formula	space group	method	result
La2RhI2	P-3m1	vdW-DF-cx	E_form -1.12 eV per atom
3R-Nb2CS2	-	r2SCAN+rVV10	magnetic moment 0.00 μB per atom
orthorhombic NaPdAs	Cmcm	DFT-r2SCAN	theoretical density 5.87 g cm⁻³; E_compound − E_competing phases -24 meV/atom; atomization energy per atom 3.24 eV per atom; Fermi-level density of states 0.09 per eV per atom
orthorhombic GdOsB2	Pnma	DFT-PBE	magnetic moment 1.70 μB per atom
monoclinic boron phosphate	Pc	DFT-r2SCAN	E_form -2.47 eV per atom
hexagonal thallium(I) arsenate	P6_3	DFT-r2SCAN	theoretical density 7.25 g cm⁻³; E_compound − E_competing phases -91 meV/atom; atomization energy per atom 3.75 eV per atom
tetragonal BaCo4S4	I4/m	DFT-r2SCAN	magnetic moment 0.00 μB per atom
tetragonal GdRhTl5	P4/mmm	DFT-r2SCAN	theoretical density 12.20 g cm⁻³; E_compound − E_competing phases 49 meV/atom; atomization energy per atom 3.05 eV per atom; Fermi-level density of states 0.38 per eV per atom